formula; symmetry; case; functional; formation energy with Fermi level at valence band top (charge +3) [eV]; formation energy with Fermi level at valence band top (charge +2) [eV]; formation energy with Fermi level at valence band top (charge 0) [eV]; formation energy with Fermi level at valence band top (charge -1) [eV]
Ca₄TiN₄; P1̄, no. 2; Al-on-Ti substitution, in the growth that favours it most; r2SCAN with HSE06 band edges; 0.98; 0.68; 1.13; 1.81